Relaxed structures from a DFT study of C on Ga's site at the Ga core of the Lomer edge dislocation in GaAs (F-43m)

They can include metastable forms and reference structures, such as a clean host or a free molecule. Learned potentials proposed many of the starting structures, and made any amorphous part.

The defect in the dipole's cell (As280CGa279, net moment 1 μB), relaxed in r2SCAN:
560
Lattice="19.9079 -20.1493 -2.0116 19.9108 20.1493 1.9971 0 0 16.0337" pbc="T T T"
As 10.617 -5.167 -0.294
Ga 8.657 -6.599 -0.083
Ga 12.576 -6.6 -0.085
Ga 19.95 -18.001 -0.009
As 22.05 -16.572 -0.012
As 18.08 -16.498 -0.007
Ga 24.438 -12.294 -0.01
Ga 20.45 -12.25 -0.007
Ga 16.545 -12.139 -0.003
Ga 12.631 -11.983 -0.006
As 26.513 -10.895 -0.011
As 18.537 -10.758 -0.006
As 22.462 -10.815 -0.008
As 10.615 -10.676 -0.003
As 14.633 -10.673 -0.002
Ga 16.525 -6.581 -0.003
Ga 20.378 -6.475 -0.01
Ga 24.389 -6.468 -0.01
Ga 28.478 -6.388 -0.01
Ga 32.573 -6.388 -0.011
As 6.702 -5.236 0.008
As 14.531 -5.237 0.005
As 18.358 -5.033 -0.009
As 22.323 -5.025 -0.009
As 26.363 -4.976 -0.009
As 34.687 -4.976 -0.014
As 30.525 -4.868 -0.01
Ga 9.408 -1.3 -0.015
Ga 11.822 -1.3 -0.015
Ga 5.563 -0.826 0.002
Ga 15.669 -0.826 -0.002
Ga 1.544 -0.739 -0.001
Ga 19.688 -0.74 -0.008
Ga 23.729 -0.696 -0.008
Ga 37.323 -0.695 -0.015
Ga 27.803 -0.623 -0.011
Ga 33.247 -0.622 -0.012
As 8.65 -7.94 1.949
As 12.58 -7.941 1.948
Ga 10.617 -3.988 1.91
As 19.55 -19.397 1.997
Ga 18.297 -15.085 1.999
Ga 22.262 -15.148 1.993
As 24.355 -13.755 1.99
As 20.337 -13.671 1.996
As 16.473 -13.513 2.001
Ga 18.536 -9.366 1.998
Ga 22.464 -9.369 1.996
Ga 26.505 -9.405 1.994
Ga 10.615 -9.316 1.988
Ga 14.593 -9.282 1.97
As 16.582 -7.936 2.002
As 20.474 -7.901 1.995
As 24.47 -7.931 1.995
As 28.509 -7.887 1.994
Ga 6.827 -3.869 2.009
Ga 14.406 -3.87 2.006
Ga 18.172 -3.625 1.999
Ga 22.139 -3.594 1.996
Ga 26.231 -3.518 1.996
Ga 34.82 -3.517 1.991
Ga 30.525 -3.367 1.993
As 8.77 -2.513 2.004
As 12.462 -2.514 2.004
As 5.113 -2.215 2.003
As 16.119 -2.215 1.999
As 20.055 -2.144 1.997
As 24.064 -2.115 1.997
As 36.987 -2.114 1.989
As 28.223 -2.015 1.994
As 32.827 -2.015 1.992
Ga 8.207 1.873 1.988
Ga 13.025 1.872 1.985
Ga 4.06 2.091 2.001
Ga 17.172 2.091 1.994
Ga 21.192 2.148 1.997
Ga 25.116 2.214 1.996
Ga 35.935 2.212 1.991
Ga 28.788 2.678 1.995
Ga 32.257 2.676 1.991
As 10.616 3.089 1.995
As 6.259 3.437 1.989
As 14.973 3.436 1.986
As 19.091 3.577 1.996
As 23.06 3.652 1.996
As 26.766 3.935 1.995
As 34.282 3.931 1.992
As 30.523 4.276 1.994
Ga 8.603 7.712 2.001
Ga 12.631 7.712 2
Ga 16.704 7.855 1.999
Ga 20.691 7.901 1.997
Ga 24.595 8.013 2
Ga 28.51 8.167 1.993
As 10.617 9.235 2
As 14.629 9.254 2
As 18.679 9.334 1.998
As 22.604 9.394 1.997
As 26.507 9.477 1.998
Ga 24.619 13.57 1.998
Ga 16.755 13.682 1.998
Ga 20.765 13.675 1.995
As 18.82 15.125 1.997
As 22.784 15.116 1.994
As 10.615 -5.331 3.948
Ga 19.944 -17.997 4.003
As 22.044 -16.568 4
As 18.075 -16.493 4.006
Ga 24.441 -12.302 3.998
Ga 20.447 -12.25 4.001
Ga 16.527 -12.115 3.993
Ga 12.628 -11.966 3.999
As 26.513 -10.898 3.997
As 18.534 -10.755 4.002
As 22.463 -10.819 3.999
As 10.615 -10.653 3.997
As 14.616 -10.637 3.983
Ga 8.642 -6.656 3.995
Ga 12.589 -6.656 3.993
Ga 16.511 -6.565 4.004
Ga 20.38 -6.478 4
Ga 24.391 -6.469 3.999
Ga 28.479 -6.388 3.998
Ga 32.572 -6.388 3.996
As 6.72 -5.229 4.008
As 14.512 -5.23 4.005
As 18.365 -5.038 4.002
As 22.327 -5.028 3.999
As 26.366 -4.978 3.999
As 34.684 -4.977 3.995
As 30.525 -4.867 3.997
Ga 9.4 -1.244 4.01
Ga 11.833 -1.245 4.011
Ga 5.547 -0.824 4.008
Ga 15.685 -0.825 4.004
Ga 1.532 -0.738 4.009
Ga 19.7 -0.739 4.002
Ga 23.736 -0.695 4.002
Ga 37.316 -0.694 3.994
Ga 27.808 -0.622 3.999
Ga 33.242 -0.621 3.997
As 7.75 0.518 4.005
As 13.481 0.518 4.003
As 3.675 0.694 4.008
As 17.556 0.694 4.001
As 21.592 0.751 4.003
As 25.618 0.834 4.001
As 35.434 0.833 3.996
As 29.278 1.344 4.001
As 31.767 1.342 3.997
Ga 10.617 4.622 4.003
Ga 6.414 4.89 3.998
Ga 14.819 4.889 3.995
Ga 18.88 5.001 4.001
Ga 22.843 5.065 4.002
Ga 26.678 5.307 4
Ga 34.371 5.304 3.996
Ga 30.525 5.575 3.998
As 8.585 6.2 4.002
As 12.648 6.2 4.001
As 16.785 6.393 3.999
As 20.803 6.479 4.001
As 24.666 6.639 4.003
As 28.516 6.84 4
As 32.534 6.839 3.998
Ga 10.617 10.741 4.005
Ga 14.638 10.745 4.004
Ga 18.678 10.781 4.002
Ga 22.605 10.785 4.002
Ga 26.548 10.868 3.97
As 16.672 12.219 4.002
As 20.667 12.249 4
As 24.56 12.215 4.002
As 12.633 12.262 4.005
Ga 22.97 16.525 4.002
Ga 19.004 16.556 4.003
As 21.088 18.006 4.001
As 19.55 -19.4 6.005
Ga 18.285 -15.07 6.006
Ga 22.259 -15.147 6.005
As 24.353 -13.755 6.007
As 20.335 -13.668 6.006
As 16.461 -13.489 6.006
Ga 18.537 -9.361 6.005
Ga 22.466 -9.371 6.003
Ga 26.506 -9.405 6.001
Ga 10.615 -9.321 6.008
Ga 14.617 -9.314 6.007
As 8.618 -7.991 6.009
As 12.613 -7.991 6.007
As 16.582 -7.934 6.006
As 20.479 -7.903 6.004
As 24.472 -7.932 6.003
As 28.51 -7.888 6.001
Ga 10.616 -4.025 6.008
Ga 6.833 -3.865 6.01
Ga 14.4 -3.866 6.007
Ga 18.173 -3.625 6.005
Ga 22.141 -3.595 6.004
Ga 26.232 -3.519 6.004
Ga 34.819 -3.518 5.999
Ga 30.525 -3.368 6.001
As 8.785 -2.521 6.008
As 12.447 -2.523 6.009
As 5.112 -2.216 6.011
As 16.119 -2.217 6.006
As 20.057 -2.145 6.005
As 24.066 -2.116 6.005
As 36.985 -2.116 5.998
As 28.224 -2.016 6.002
As 32.826 -2.017 6.001
Ga 8.188 1.904 6.01
Ga 13.044 1.905 6.008
Ga 4.053 2.095 6.012
Ga 17.18 2.095 6.006
Ga 21.197 2.152 6.008
Ga 25.12 2.217 6.005
Ga 35.931 2.215 6.001
Ga 28.789 2.682 6.005
Ga 32.256 2.68 6.001
As 10.616 3.096 6.009
As 6.244 3.456 6.01
As 14.989 3.456 6.008
As 19.097 3.581 6.008
As 23.065 3.657 6.009
As 26.768 3.94 6.006
As 34.28 3.936 6.003
As 30.523 4.281 6.005
Ga 8.603 7.707 6.009
Ga 12.631 7.707 6.008
Ga 16.701 7.847 6.007
Ga 20.694 7.901 6.005
Ga 24.613 8.036 5.995
Ga 28.513 8.184 5.998
As 10.617 9.231 6.009
As 14.629 9.251 6.008
As 18.678 9.33 6.005
As 22.607 9.396 6.005
As 26.525 9.514 5.983
Ga 24.632 13.585 6.005
Ga 16.752 13.68 6.007
Ga 20.762 13.672 6.005
As 18.815 15.122 6.006
As 22.777 15.112 6.005
Ga 19.948 -17.998 8.007
As 22.049 -16.571 8.009
As 18.078 -16.494 8.006
Ga 24.436 -12.293 8.007
Ga 20.445 -12.247 8.009
Ga 16.526 -12.115 8.019
Ga 12.627 -11.966 8.016
As 26.512 -10.895 8.006
As 18.532 -10.754 8.009
As 22.459 -10.814 8.009
As 10.615 -10.652 8.021
As 14.615 -10.636 8.03
Ga 8.642 -6.656 8.023
Ga 12.589 -6.655 8.021
Ga 16.511 -6.565 8.009
Ga 20.38 -6.478 8.009
Ga 24.391 -6.47 8.007
Ga 28.479 -6.389 8.006
Ga 32.572 -6.389 8.005
As 6.72 -5.228 8.012
As 14.512 -5.23 8.009
As 18.365 -5.038 8.009
As 22.327 -5.028 8.008
As 26.366 -4.978 8.008
As 34.684 -4.977 8.003
As 30.525 -4.868 8.005
Ga 9.4 -1.244 8.006
Ga 11.833 -1.245 8.007
Ga 5.547 -0.825 8.013
Ga 15.684 -0.825 8.009
Ga 1.534 -0.74 8.016
Ga 19.699 -0.74 8.009
Ga 23.736 -0.696 8.009
Ga 37.316 -0.695 8.002
Ga 27.808 -0.623 8.007
Ga 33.243 -0.622 8.005
As 7.75 0.518 8.015
As 13.481 0.518 8.012
As 3.676 0.693 8.017
As 17.556 0.693 8.01
As 21.591 0.749 8.01
As 25.618 0.833 8.008
As 35.434 0.832 8.004
As 29.279 1.342 8.008
As 31.767 1.34 8.004
Ga 10.617 4.622 8.015
Ga 6.413 4.89 8.023
Ga 14.82 4.89 8.02
Ga 18.882 5.002 8.013
Ga 22.855 5.081 8.009
Ga 26.682 5.317 8.008
Ga 34.367 5.315 8.004
Ga 30.525 5.586 8.006
As 8.585 6.201 8.016
As 12.649 6.201 8.015
As 16.787 6.394 8.017
As 20.806 6.482 8.01
As 24.678 6.663 8.009
As 28.518 6.855 8.007
As 32.532 6.854 8.005
Ga 10.617 10.741 8.012
Ga 14.637 10.745 8.012
Ga 18.675 10.779 8.009
Ga 22.604 10.79 8.008
Ga 26.525 10.835 8.007
As 16.67 12.217 8.011
As 20.662 12.247 8.009
As 24.559 12.217 8.007
As 12.632 12.262 8.012
Ga 22.969 16.525 8.009
Ga 19.002 16.554 8.01
As 21.085 18.004 8.009
As 10.615 -5.332 8.068
As 19.558 -19.4 10.013
Ga 18.296 -15.084 10.011
Ga 22.261 -15.145 10.011
As 20.336 -13.669 10.013
As 24.351 -13.748 10.011
As 16.472 -13.512 10.011
Ga 18.536 -9.365 10.013
Ga 22.462 -9.367 10.014
Ga 26.504 -9.403 10.01
Ga 10.615 -9.316 10.03
Ga 14.593 -9.282 10.044
As 16.581 -7.936 10.012
As 20.473 -7.9 10.015
As 24.47 -7.93 10.012
As 28.509 -7.886 10.01
Ga 6.827 -3.87 10.012
Ga 14.406 -3.871 10.009
Ga 18.172 -3.625 10.012
Ga 22.139 -3.595 10.012
Ga 26.231 -3.519 10.012
Ga 34.82 -3.518 10.007
Ga 30.525 -3.368 10.01
As 8.77 -2.513 10.012
As 12.462 -2.515 10.013
As 5.113 -2.216 10.018
As 16.119 -2.216 10.014
As 20.054 -2.145 10.014
As 24.064 -2.116 10.014
As 36.987 -2.115 10.006
As 28.223 -2.016 10.011
As 32.827 -2.016 10.01
Ga 8.206 1.872 10.033
Ga 13.026 1.872 10.03
Ga 4.06 2.091 10.023
Ga 17.173 2.091 10.016
Ga 21.194 2.151 10.013
Ga 25.117 2.217 10.011
Ga 35.934 2.215 10.006
Ga 28.789 2.681 10.011
Ga 32.257 2.679 10.007
As 10.616 3.089 10.023
As 6.259 3.437 10.031
As 14.973 3.437 10.029
As 19.092 3.578 10.017
As 23.062 3.656 10.01
As 26.768 3.939 10.009
As 34.28 3.935 10.005
As 30.523 4.28 10.007
Ga 8.603 7.712 10.017
Ga 12.631 7.712 10.017
Ga 16.706 7.856 10.016
Ga 20.696 7.903 10.013
Ga 24.614 8.037 10.021
Ga 28.513 8.184 10.015
As 10.617 9.235 10.017
As 14.63 9.255 10.017
As 18.682 9.336 10.015
As 22.608 9.397 10.012
As 26.525 9.514 10.031
Ga 24.632 13.586 10.01
Ga 16.752 13.68 10.015
Ga 20.761 13.672 10.014
As 18.815 15.122 10.015
As 22.777 15.111 10.012
As 8.65 -7.94 10.069
As 12.58 -7.94 10.067
Ga 10.616 -3.989 10.107
Ga 19.949 -17.999 12.016
As 22.048 -16.568 12.015
As 18.079 -16.497 12.017
Ga 24.438 -12.293 12.015
Ga 20.45 -12.249 12.017
Ga 16.545 -12.138 12.015
Ga 12.631 -11.983 12.021
As 26.513 -10.894 12.014
As 18.537 -10.757 12.017
As 22.462 -10.815 12.017
As 10.615 -10.676 12.02
As 14.633 -10.673 12.016
Ga 16.523 -6.58 12.017
Ga 20.377 -6.475 12.02
Ga 24.388 -6.468 12.017
Ga 28.478 -6.388 12.015
Ga 32.572 -6.388 12.014
As 6.701 -5.237 12.013
As 14.53 -5.237 12.01
As 18.357 -5.034 12.021
As 22.322 -5.025 12.017
As 26.363 -4.977 12.017
As 34.687 -4.976 12.012
As 30.525 -4.868 12.013
Ga 9.41 -1.299 12.031
Ga 11.824 -1.302 12.032
Ga 5.562 -0.826 12.019
Ga 15.669 -0.826 12.015
Ga 1.544 -0.739 12.024
Ga 19.689 -0.739 12.017
Ga 23.73 -0.695 12.017
Ga 37.323 -0.694 12.01
Ga 27.804 -0.622 12.014
Ga 33.247 -0.621 12.013
As 3.687 0.688 12.029
As 17.545 0.688 12.022
As 21.584 0.748 12.018
As 25.613 0.833 12.016
As 35.439 0.832 12.011
As 29.278 1.342 12.014
As 31.767 1.34 12.011
Ga 10.617 4.63 12.02
Ga 6.41 4.901 12.022
Ga 14.823 4.901 12.019
Ga 18.881 5.004 12.019
Ga 22.844 5.066 12.015
Ga 26.678 5.307 12.015
Ga 34.371 5.305 12.011
Ga 30.525 5.575 12.013
As 8.584 6.206 12.022
As 12.649 6.206 12.021
As 16.79 6.401 12.02
As 20.804 6.481 12.017
As 24.667 6.64 12.013
As 28.516 6.84 12.013
As 32.534 6.839 12.011
Ga 10.617 10.743 12.021
Ga 14.638 10.746 12.021
Ga 18.679 10.783 12.02
Ga 22.606 10.786 12.016
Ga 26.549 10.868 12.044
As 16.672 12.219 12.02
As 24.561 12.215 12.013
As 12.633 12.263 12.021
As 20.668 12.25 12.02
Ga 22.971 16.524 12.015
Ga 19.004 16.555 12.018
As 21.088 18.005 12.018
Ga 8.656 -6.6 12.101
Ga 12.575 -6.601 12.099
As 7.773 0.48 12.057
As 13.458 0.48 12.055
As 10.615 -5.166 12.311
As 19.558 -19.402 14.019
Ga 18.296 -15.084 14.022
Ga 22.261 -15.146 14.02
As 20.337 -13.669 14.022
As 24.352 -13.749 14.019
As 16.473 -13.512 14.023
Ga 18.544 -9.368 14.022
Ga 22.467 -9.369 14.021
Ga 26.506 -9.403 14.019
Ga 10.615 -9.343 14.025
Ga 14.641 -9.342 14.024
As 8.602 -8.033 14.026
As 12.629 -8.033 14.024
As 16.59 -7.941 14.023
As 20.479 -7.902 14.022
As 24.472 -7.931 14.02
As 28.51 -7.886 14.019
C 10.616 -4.016 14.025
Ga 6.913 -3.927 14.027
Ga 14.319 -3.929 14.024
Ga 18.099 -3.624 14.022
Ga 22.109 -3.593 14.021
Ga 26.219 -3.518 14.02
Ga 34.832 -3.517 14.016
Ga 30.525 -3.368 14.018
As 9.024 -2.761 14.024
As 12.208 -2.763 14.025
As 5.232 -2.223 14.027
As 15.999 -2.224 14.024
As 20.001 -2.15 14.021
As 24.041 -2.117 14.022
As 37.009 -2.116 14.014
As 28.215 -2.016 14.019
As 32.835 -2.016 14.017
Ga 8.197 1.911 14.027
Ga 13.037 1.911 14.024
Ga 4.058 2.096 14.029
Ga 17.175 2.096 14.022
Ga 21.192 2.15 14.022
Ga 25.116 2.215 14.02
Ga 35.935 2.213 14.015
Ga 28.789 2.678 14.02
Ga 32.257 2.676 14.015
As 10.617 3.103 14.026
As 6.248 3.457 14.027
As 14.985 3.457 14.024
As 19.093 3.581 14.023
As 23.06 3.654 14.02
As 26.767 3.935 14.019
As 34.281 3.932 14.015
As 30.523 4.276 14.017
Ga 8.604 7.713 14.026
Ga 12.63 7.713 14.025
Ga 16.703 7.856 14.024
Ga 20.691 7.901 14.021
Ga 24.595 8.013 14.017
Ga 28.51 8.167 14.019
As 10.617 9.236 14.026
As 14.629 9.255 14.025
As 18.679 9.335 14.023
As 22.604 9.394 14.02
As 26.508 9.477 14.017
Ga 24.619 13.57 14.018
Ga 16.755 13.682 14.025
Ga 20.765 13.675 14.025
As 18.82 15.125 14.024
As 22.785 15.116 14.024
As 7.773 0.481 15.997
As 13.458 0.48 15.994
As 3.687 0.688 16.029
As 17.545 0.688 16.022
As 21.583 0.747 16.025
As 25.612 0.832 16.024
As 35.439 0.831 16.02
As 29.278 1.341 16.024
As 31.767 1.339 16.02
Ga 10.617 4.63 16.031
Ga 6.41 4.901 16.032
Ga 14.823 4.901 16.029
Ga 18.88 5.003 16.028
Ga 22.844 5.066 16.025
Ga 26.676 5.305 16.024
Ga 34.373 5.302 16.02
Ga 30.525 5.572 16.022
As 8.585 6.206 16.03
As 12.649 6.205 16.029
As 16.789 6.4 16.029
As 20.804 6.481 16.026
As 24.666 6.64 16.025
As 28.515 6.835 16.023
As 32.535 6.834 16.021
Ga 10.617 10.743 16.03
Ga 14.636 10.746 16.03
Ga 18.675 10.781 16.027
Ga 22.598 10.783 16.026
Ga 26.5 10.808 16.025
As 16.67 12.219 16.028
As 20.662 12.248 16.027
As 24.552 12.21 16.025
As 12.632 12.263 16.03
Ga 23.043 16.526 16.026
Ga 19.034 16.556 16.027
As 21.141 18 16.026
